Computed values

PBEsol gives monoclinic WO$_3$ in P2$_1$/c a d$_{min}$(W–any atom) of 1.789 Å.